Calculated properties

We ran HSE06 hybrid DFT on Au diffusing interstitially in HfSiO4 (hafnium silicate) [I41/amd] (path: the lowest for long-range travel along one line, charge +1) (remark: not checked against measurements) and found that its activation energy for migration is 0.15 eV, its activation volume for migration (positive when the barrier increases with pressure) is -0.2 Å^3, its rate of change of the diffusion barrier with equibiaxial tensile strain in the (001) plane is -11 meV/% and its strain coefficient of the migration energy under uniaxial tension along [100] is -5 meV/%.
We ran optB86b-vdW on r2SCAN geometries on Si migration by the vacancy mechanism in MoC [P-6m2] (on Mo's site, paired with a vacancy of Mo) (remark: not checked against measurements; activation energies built on it missed their lab check) and found that its E_m in the (001) plane is 3.00 eV, its upper bound on the migration barrier for three-dimensional diffusion is 3.49 eV and its energy of the highest solute–vacancy exchange transition state above the lowest-energy solute–vacancy pair is 0.62 eV.
When Ir diffusing interstitially in TiSi2 (titanium disilicide) [Fddd] (lattice parameters a < b < c) is calculated with r2SCAN meta-GGA (remark: not checked against measurements), the activation energy for migration in three dimensions is 1.23 eV and the solution energy at the highest saddle point, relative to bulk Ir is 2.71 eV.
We ran PBEsol on r2SCAN geometries on Sn migration by the interstitial mechanism in RhSi [Pnma] (axes b < a < c) (remark: not checked against measurements) and found that its migration energy along [010] is 2.43 eV, its E_m in the (100) plane is 2.52 eV, its activation energy for migration in three dimensions is 2.60 eV and its solution energy at the highest saddle point, relative to bulk Sn is 5.97 eV.